Simulation summary

| crystal | system | method | remark | result |
|---|---|---|---|---|
| bond cleavage in CH3CH2OH* yielding CH2CH2OH* and H* on the (110) facet of Mo after preadsorption of 2.3 C5H4Et per nm² | 1.75 nm² surface supercell | optB88-vdW//rev-vdW-DF2 | not checked against measurements | ΔE_rxn (species adsorbed separately) -0.01 eV |
| dissociation of adsorbed NO into adsorbed N and adsorbed O on Hf/N-terminated HfN(100) | - | r2SCAN+rVV10//rev-vdW-DF2 | not checked against measurements | ΔE_rxn (species adsorbed separately) -1.56 eV |
| the reaction Ir(CH2CHCH2)2* + H* → Ir(CH2CHCH2)* + CH3CHCH2* on Ir(100) | - | optB88-vdW//rev-vdW-DF2 | this method puts whole depositions too far uphill | ΔE_rxn (species adsorbed separately) 0.24 eV |
| dissociation of adsorbed CH3CH2OH to adsorbed CH3CH2O and H on Ru(0001) with 2.5 preadsorbed acetylacetonate ligands per nm² | 1.59 nm² cell, acac: acetylacetonate | r2SCAN+rVV10//rev-vdW-DF2 | not checked against measurements; an adsorbed state may be short-lived | ΔE_rxn (species adsorbed separately) -0.21 eV |
| H2(ads) → 2 H(ads) on Cp-covered Rh(211) (2.2 Cp nm⁻²) | 1.78 nm² surface supercell | r2SCAN+rVV10//rev-vdW-DF2 | not checked against measurements; the layer rearranges into a higher form than its reference, and a lower one may exist; it may split as it lands; the slab's lower magnetic state isn't used | ΔE_rxn (species adsorbed separately) -0.88 eV |
| deligation of acetylacetonate, Al(acac)(CH3)2* → Al(CH3)2* + acac*, on Al-terminated Ni2Al3(10-11) | acac: acetylacetonate | optB88-vdW//rev-vdW-DF2 | this method puts whole depositions too far uphill | ΔE_rxn (species adsorbed separately) 0.67 eV |
| CHOH* → HCO* + H* on the Mo/Si-terminated (110) surface of tetragonal MoSi2 | - | RPBE//rev-vdW-DF2 | not checked against measurements | ΔE_rxn (species adsorbed separately) -0.83 eV |
| the reaction CHCHNH* → CHCHN* + H* on Al-terminated NiAl(100) | - | r2SCAN+rVV10//rev-vdW-DF2 | not checked against measurements | ΔE_rxn (species adsorbed separately) -0.18 eV |
| Si(100)-2×1 with both atoms of every dimer capped by a single H | reaction Si-H* + FeCp2 → Si-Fe(C5H5)* + CpH (ligand exchange on a hydrogen-ended surface), surface cell area 1.18 nm² | RPBE//r2SCAN+rVV10 | not checked against measurements; its electronic state is in doubt | ΔE_rxn from the separated reactants to the separated products 1.87 eV; energy of desorption of the gaseous product -0.94 eV |
| AlH(CH3)Cl* dissociation to AlH(CH3)* + Cl* on the RuAl(110) surface exposing both Al and Ru | - | optB88-vdW//rev-vdW-DF2 | this method puts whole depositions too far uphill | ΔE_rxn (species adsorbed separately) -0.10 eV |
| adsorbed Al(CH3)2I → adsorbed Al(CH3)2 + adsorbed I on η2-CuAl(001) with Al/Cu termination, lattice axes labelled so that b < c < a | - | rev-vdW-DF2 | this method puts whole depositions too far uphill | ΔE_rxn (species adsorbed separately) 0.04 eV |